MACE-MPA-0+D3(BJ) (machine-learned potential) predicts that SnSiO₄ (F-43m, #216) has a formation energy of -2.11 eV per atom. SevenNet-l3i5 (machine-learned potential) gives Cu₂InAlO₄ (P-3m1, #164) a formation energy of -1.52 eV per atom. DFT-r2SCAN predicts that Mo6C5 (C2/m) has a formation energy of -0.01 eV per atom. PET-OMat-S (machine-learned potential) predicts that TiZrCN (R3m, #160) has a formation energy of -1.34 eV per atom. DFT-r2SCAN gives Ga2AlNSb2 (I-4m2) (remark: doubtful: it includes the strain energy of another functional's geometry) a formation energy of 0.09 eV per atom. DFT-PBEsol gives Mo2NiCo (P3m1) a formation energy of 0.23 eV per atom. PBE+U predicts that RbFe₂TaO₆ (Imm2, #44) has a formation energy of -2.26 eV per atom. DFT-PBEsol gives As₂Sb₂SeTe₅ (Cm, #8) a formation energy of -0.07 eV per atom. DFT-PBE predicts that NbOS (Cmmm) has a formation energy of -1.66 eV per atom. DFT-PBEsol gives Cu2AlGaO4 (P-3m1) a formation energy of -1.77 eV per atom. DFT-r2SCAN gives MnFe2Pt3 (P2/m) (remark: doubtful: it includes the strain energy of another functional's geometry) a formation energy of -0.43 eV per atom. DFT-r2SCAN predicts that HfNbRe₂ (C2/m, #12) has a formation energy of -0.19 eV per atom. DFT-PBE gives Tl₂Cd₂Cl₃I₃ (P-4m2, #115) a formation energy of -0.83 eV per atom. PBE+D3(BJ) predicts that SnC (P6₃/mmc, #194) has a formation energy of 1.31 eV per atom. DFT-PBEsol gives GeTeO₄ (Cmmm, #65) a formation energy of -1.16 eV per atom. PBE+D3 gives MgZnCl₄ (Cmmm, #65) a formation energy of -1.50 eV per atom. DFT (LDA) predicts that In₃Al₂As₄Sb (Cm, #8) (remark: doubtful: it includes the strain energy of another functional's geometry) has a formation energy of -0.26 eV per atom. DFT-r2SCAN gives rock-salt GeSe a formation energy of -0.14 eV per atom. Experiment gives GeSe (Pnma) a formation enthalpy of -50.3 kJ/mol, or -0.26066 eV/atom (298.15 K). DFT (LDA) gives CdSn₅O₆ (Pmm2, #25) a formation energy of -1.44 eV per atom. DFT-PBEsol gives Mg₂SnSiO₆ (R3, #146) a formation energy of -2.50 eV per atom. MS2 gives Ga3PAs2 (P3m1) a formation energy of -0.36 eV per atom. rSCAN predicts that Hf₂ZrNbO₈ (Pmm2, #25) (remark: doubtful: it includes the strain energy of another functional's geometry) has a formation energy of -3.54 eV per atom. MACE-MPA-0 (machine-learned potential) predicts that Pb₂SnHfO₆ (P4/mmm, #123) has a formation energy of -2.11 eV per atom. PBE+D3 gives Ge₅SiN₈ (I-4, #82) (remark: doubtful: it includes the strain energy of another functional's geometry) a formation energy of -0.22 eV per atom. PET-MAD-S 1.6 (machine-learned potential) gives In₃GaTe₄ (I-42m, #121) a formation energy of -0.38 eV per atom. DFT-PBEsol predicts that AlBAsSb (Pmm2) has a formation energy of 0.19 eV per atom. DFT-PBEsol gives Fe4CoNi (Pm) a formation energy of 0.03 eV per atom. DFT-PBE predicts that TiPtNi2Si4 (Pm) (remark: doubtful: it includes the strain energy of another functional's geometry) has a formation energy of -0.46 eV per atom. DFT-PBEsol gives SrCaRu2O6 (I-42m) a formation energy of -1.86 eV per atom. DFT-PBEsol predicts that HfAu₂ (I4/mmm, #139) has a formation energy of -0.62 eV per atom. PET-MAD-S 1.6 (machine-learned potential) predicts that SnSiC2 (P3m1) has a formation energy of 0.37 eV per atom. DFT-PBEsol predicts that CoNi₂Cu₂ (R-3m, #166) has a formation energy of 0.01 eV per atom.